Task: estimate the DFT-HSE06 result for Sc2Se2Te [Immm].
Answer: E_f -1.77 eV per atom

Q: What does DFT-HSE06 give for half-Heusler NiTiSb (remark: doubtful: it includes the strain energy of another functional's geometry)?
A: The E_f is -0.59 eV per atom.

Q: What does MACE-MPA-0 (machine-learned potential) give for tI32-BaGe3?
A: The E_f is -0.30 eV per atom.

Task: estimate the DFT-HSE06 result for TiCeGe [I4/mmm] (remark: doubtful: it includes the strain energy of another functional's geometry).
Answer: E_f -0.95 eV per atom

Q: What does DFT (LDA) give for SiSSe [P21/c] (remark: doubtful: it includes the strain energy of another functional's geometry)?
A: The E_f is -0.55 eV per atom.

Task: estimate the DFT-PBEsol result for Sc6GeTe2S3 [C2].
Answer: E_f -1.51 eV per atom

Q: What does N12 give for AgCu2Ti3S8 [R-3m]?
A: The E_f is -0.77 eV per atom.

Task: estimate the TM result for SrHN [Cmcm].
Answer: E_f -0.73 eV per atom

Q: What does DFT-r2SCAN give for ordered InAl2.5Ga0.5BP5 [Cm] (remark: doubtful: it includes the strain energy of another functional's geometry)?
A: The E_f is -0.38 eV per atom.

Q: What does DFT-r2SCAN give for Pd3Te4 [C2/m]?
A: The E_f is -0.35 eV per atom.

Q: What does BEEF-vdW give for Pt6Ga8Ge [R-3] (remark: doubtful: it includes the strain energy of another functional's geometry)?
A: The E_f is -0.49 eV per atom.

Task: estimate the mBEEF result for BiAu5S4 [P-1] (remark: doubtful: it includes the strain energy of another functional's geometry).
Answer: E_f -0.08 eV per atom

Task: estimate the LAK result for SrTa2O6 [C2/m] (remark: doubtful: it includes the strain energy of another functional's geometry).
Answer: E_f -3.36 eV per atom

Task: estimate the r2SCAN+SOC result for CaCu2As2 [P-3m1] (remark: doubtful: it includes the strain energy of another functional's geometry).
Answer: E_f -0.52 eV per atom

Task: estimate the DFT-PBEsol result for Mo8TaTi3 [Immm].
Answer: E_f -0.17 eV per atom

Q: What does DFT-HSE06 give for K5H4F [Immm]?
A: The E_f is -0.73 eV per atom.

Task: estimate the DFT-HSE06 result for CuZrGe [P4/nmm] (remark: doubtful: it includes the strain energy of another functional's geometry).
Answer: E_f -0.68 eV per atom

Q: What does optB88-vdW give for Au4HfSc [C2/m] (remark: doubtful: it includes the strain energy of another functional's geometry)?
A: The E_f is -0.80 eV per atom.

Q: What does SG4 give for Ca6SSe3Te2 [C2/m]?
A: The E_f is -1.84 eV per atom.

Task: estimate the SCAN+rVV10 result for ordered Hf0.75Ti0.25Bi [Pmmn] (remark: doubtful: it includes the strain energy of another functional's geometry).
Answer: E_f -0.23 eV per atom

Task: estimate the SevenNet-l3i5 (machine-learned potential) result for CuCo3YMg [R3m].
Answer: E_f -0.17 eV per atom

Q: What does DFT-r2SCAN give for Sn2Rh2Sr [P4/nmm]?
A: The E_f is -0.68 eV per atom.

Task: estimate the MACE-MPA-0+D3(BJ) (machine-learned potential) result for CuCs5Sb2 [R-3m].
Answer: E_f -0.34 eV per atom

Q: What does DFT-r2SCAN give for ordered In0.8Al0.2As0.6Sb0.4 [Cm]?
A: The E_f is -0.34 eV per atom.

Q: What does DFT-PBEsol give for Sn4Co3Fe [Im-3m]?
A: The E_f is 0.08 eV per atom.

Q: What does MACE-MPA-0 (machine-learned potential) give for Ir2Nb [I41/amd]?
A: The E_f is -0.55 eV per atom.

Task: estimate the DFT (LDA) result for CsCoF3 [P63/mmc] (remark: doubtful: it includes the strain energy of another functional's geometry).
Answer: E_f -2.29 eV per atom

Task: estimate the SevenNet-0+D3(BJ) (machine-learned potential) result for In4Se3S [P1] (remark: doubtful: it relaxed to a cell whose proportions differ from the given one's by over 8%).
Answer: E_f -0.53 eV per atom

Task: estimate the r2SCAN+SOC result for GaAg2Sr2 [C2/c] (remark: doubtful: it includes the strain energy of another functional's geometry).
Answer: E_f -0.33 eV per atom

Task: estimate the BEEF-vdW result for ordered Sn0.25Si0.5Ge0.25Se2 [C2].
Answer: E_f -0.36 eV per atom

Q: What does DFT-r2SCAN give for RuCo5Ni4 [Pm]?
A: The E_f is 0.01 eV per atom.

Task: estimate the DFT (LDA) result for YHBrI [P63mc] (remark: doubtful: it includes the strain energy of another functional's geometry).
Answer: E_f -1.70 eV per atom